Calculated properties

r²SCAN gives an Ag_Pd center (6-fold site) in hexagonal BaPd₅ (space group P6/mmm, hexagonal) (site fraction 1/30) a substitutional energy of 0.0 eV.

GGA-PBEsol gives a Sb_Te center (next to 3 Pb and 3 Sn) in rhombohedral Pb₃SnTe₄ (space group R3̄m, rhombohedral) (site fraction 1/16) a substitutional energy of 1.0 eV.

r²SCAN gives a Sn_Bi center in monoclinic Ba₂In₂Bi₂P (space group C2/m, monoclinic) (site fraction 1/8) (remark: doubtful) a substitutional energy of 0.3 eV.

PET-OMat-S (machine-learned potential) gives a Lu_Sc center in tetragonal Sc₂MnPd₉ (space group P4/mmm, tetragonal) (site fraction 1/4) a substitutional energy of -0.3 eV.

r²SCAN+SOC gives a Sb_Ge center (site 1 of 3) in orthorhombic Ge₃Si (space group Pmma, orthorhombic) (site fraction 1/24) (remark: doubtful) a substitutional energy of 1.1 eV.

GGA-PBEsol gives a Cs_Rb center in tetragonal Rb₂NaHgF₆ (space group I4/m, tetragonal) (site fraction 1/6) a substitutional energy of -0.1 eV.

GGA-PBEsol gives Pt substituting for Ag in Ba3MgAg2 (space group P4/mmm) (1 in 8) a substitutional energy of -0.9 eV.

r²SCAN+SOC predicts that an As_Si center (5-fold site) in tetragonal SrPdSi₃ (space group I4mm, tetragonal) (site fraction 1/27) (remark: doubtful: it includes the strain energy of another functional's geometry) has a substitutional energy of -0.3 eV.

r²SCAN+SOC predicts that a Ga_Si center (site 1 of 2) in trigonal Nb₃WSi₂C₆ (space group P3m1, trigonal) (site fraction 1/6) has a substitutional energy of 0.4 eV.

HSE predicts that a Ga_Bi center in rhombohedral BiAlO₃ (space group R3c, rhombohedral) (site fraction 1/8) (remark: doubtful: it includes the strain energy of another functional's geometry) has a substitutional energy of 0.0 eV.

mBEEF gives a Br_Te center in zinc blende BeTe (site fraction 1/27) (remark: doubtful: it includes the strain energy of another functional's geometry) a substitutional energy of 1.9 eV.

GGA-PBEsol gives a Ca_Eu center in cubic CsEuF₃ (space group Pm3̄m, cubic) (site fraction 1/8) a substitutional energy of -0.7 eV.

r²SCAN predicts that Sn substituting for Ge in TaGe (space group P213) (1 in 16) has a substitutional energy of 1.0 eV.

TM gives a S_O center (site 1 of 6) in monoclinic La₃LuO₆ (space group Pm, monoclinic) (site fraction 1/18) (remark: doubtful: it includes the strain energy of another functional's geometry) a substitutional energy of 2.8 eV.

r²SCAN gives an Y_Ca center in orthorhombic CaCu₃O₄ (space group Cmmm, orthorhombic) (site fraction 1/4) a substitutional energy of -1.6 eV.

r²SCAN predicts that V substituting for Hf (site 2 of 2) in Hf5NbN6 (space group R32) (1 in 20) has a substitutional energy of 2.1 eV.

HSE gives a Cd_Nb center in rhombohedral KNbO₃ (space group R3m, rhombohedral) (site fraction 1/7) (remark: doubtful: it includes the strain energy of another functional's geometry) a substitutional energy of 12.6 eV.

vdW-DF-cx predicts that Fe substituting for Ru (4-fold site) in MgRu6As4 (space group P-6m2) (1 in 18) (remark: doubtful: it includes the strain energy of another functional's geometry) has a substitutional energy of 0.2 eV.

MACE-MPA-0 (machine-learned potential) gives an Al_Sn center (site 1 of 3) in orthorhombic Sn₃Ge₅ (space group Pmm2, orthorhombic) (site fraction 1/12) a substitutional energy of 0.0 eV.

r²SCAN+SOC gives Au substituting for Cu (site 1 of 2) in Ag3Cu4 (space group R3) (1 in 16) (remark: doubtful: it includes the strain energy of another functional's geometry) a substitutional energy of -0.4 eV.

r²SCAN+D4 gives a Se_Cl center (site 2 of 2) in rhombohedral RbCl (space group R3m, rhombohedral) (site fraction 1/14) a substitutional energy of 3.4 eV.

r²SCAN gives a Zn_Si center in hexagonal SiO₂ (space group P6₃22, hexagonal) (site fraction 1/12) a substitutional energy of 9.7 eV.

HSE gives a Cd_Al center (site 2 of 3) in monoclinic ScIn₂Al₃N₆ (space group Cm, monoclinic) (site fraction 1/9) (remark: doubtful: it includes the strain energy of another functional's geometry) a substitutional energy of 6.1 eV.

HSE gives an Ag_Ir center (next to 2 Fe, 8 Ir and 2 Pt) in tetragonal FeIr₆Pt (space group P4/mmm, tetragonal) (site fraction 1/24) a substitutional energy of 1.1 eV.